DFT results

Calculations on an In atom (bonded to 5 O; 2.71 Å from the defect) at an O vacancy holding one H (charge -1; as H on metal; the missing O was bonded to 3 In and 1 Ga; nearest metals Ga at 1.9 Å, In at 2.6 Å, In at 2.7 Å, In at 3.1 Å and Ga at 3.2 Å) in low-density non-crystalline InGaZnO4 (mass density 5.53 g/cm³) with DFT (r2SCAN) (remark: not checked against measurements; a learned potential made the glass; metals trap two of the electrons, and in HSE06 such forms are almost never as stable as charge +1; includes a lasting rearrangement of the glass; without the cell's charged background, about 0.2 eV higher per unit of positive charge; with the core hole its sign may differ) yield an initial-state In 1s binding-energy shift (relative to its element's mean in the defect-free film) of -0.03 eV and an initial-state In 1s binding-energy shift (relative to the same atom without the defect) of 0.11 eV.